- BaTlSb(10-10) slab (P6_3mc, #186), 12.6 Å film: PET-OMat-S (machine-learned potential) surface formation energy 0.55 J/m2
- SrCoO6At(11-20) slab (P312, #149), 5.2 Å film: r²SCAN surface formation energy 0.73 J/m2
- RbPtO6I (P312), (11-20) surface, 5.2 Å film: TM (remark: doubtful: it includes the strain energy of another functional's geometry) surface formation energy 0.89 J/m2
- potassium cyanide(001) slab (Pmmn, #59), 21.1 Å film: PET-OMAD-S (machine-learned potential) surface formation energy 0.29 J/m2
- Ba2CoB2O6(010) slab (C2/m, #12), 7.9 Å film: HSE06 (remark: not the ground state) surface formation energy 0.81 J/m2
- BaAg2GaGe(100) slab (P4/nmm, #129), 9.1 Å film: HSEsol (remark: doubtful: it includes the strain energy of another functional's geometry) surface formation energy 0.87 J/m2
- BaSr2Pd2(110) slab (Cmc2_1, #36), 13.2 Å film: r²SCAN surface formation energy 0.64 J/m2
- SrPd4Bi2(100) slab (P4_2/mnm, #136), 12.3 Å film: BEEF-vdW (remark: doubtful: it includes the strain energy of another functional's geometry) surface formation energy 0.61 J/m2
- Sc2AlNbO7 (Cm), (010) surface, 8.9 Å film: PBEsol surface formation energy 1.23 J/m2
- Mn2AsSb (P-6m2), (11-20) surface, 5.6 Å film: PBEsol surface formation energy 1.29 J/m2
- InSn2Te3 (P-3m1), (11-20) surface, 8.8 Å film: HSE06 (remark: doubtful: it includes the strain energy of another functional's geometry) surface formation energy 0.16 J/m2
- ScInAl2N4 (P3m1), (11-20) surface, 8.3 Å film: PBEsol surface formation energy 1.50 J/m2
- Rh5Al(100) slab (Cmmm, #65), 11.3 Å film: PBEsol surface formation energy 2.63 J/m2
- Nb2Sn(001) slab (I4/mmm, #139), 4.5 Å film: HISS (remark: doubtful: it includes the strain energy of another functional's geometry) surface formation energy 2.95 J/m2
- InGaAs2 (Amm2), (010) surface, 8.2 Å film: r²SCAN (remark: doubtful: it includes the strain energy of another functional's geometry) surface formation energy 0.35 J/m2
- NaPdO6I (P312), (11-20) surface, 10.3 Å film: PBEsol surface formation energy 1.41 J/m2
- LaCuAuGe2(100) slab (I-4m2, #119), 8.5 Å film: r2SCAN+rVV10+SOC surface formation energy 1.46 J/m2
- Co3Cu5 (R-3m), (11-20) surface, 3.7 Å film: PBEsol surface formation energy 2.25 J/m2
- Ti4InSbN2(11-20) slab (P-6m2, #187), 6.3 Å film: HSE06 (remark: doubtful: it includes the strain energy of another functional's geometry) surface formation energy 1.51 J/m2
- Ge2SbTe4(110) slab (C2/m, #12), 11.6 Å film: HSE06 (remark: doubtful: it includes the strain energy of another functional's geometry) surface formation energy 0.14 J/m2
- La3GeN (P4/mbm), (100) surface, 10.5 Å film: r²SCAN surface formation energy 0.73 J/m2
- YAlN2 (Pna21), (010) surface, 14.0 Å film: optB88-vdW (remark: doubtful: it includes the strain energy of another functional's geometry) surface formation energy 1.66 J/m2
- Ca4PBr5(010) slab (C2/m, #12), 6.2 Å film: r²SCAN surface formation energy 0.62 J/m2
- copper antimony disulfide(001) slab (C2/c, #15), 8.0 Å film: r²SCAN surface formation energy 0.03 J/m2